Simulation summary

optB88-vdW//rev-vdW-DF2 predicts that SiH$_2$Cl* dissociation to SiHCl* + H* at the (111) surface of nickel (remark: not checked against measurements) has a ΔE of reaction with adsorbates at infinite separation of -0.18 eV.
HISS gives interstitial O in amorphous In-Ga-Zn oxide (In:Ga:Zn = 1:3:2) (mean over sites) (remark: a learned potential made the glass; not checked against measurements, and a related check on crystals missed) a (0/2-) defect level below the bottom of the conduction band of 1.70 eV and a (0/2-) defect level above the top of the valence band of 2.07 eV.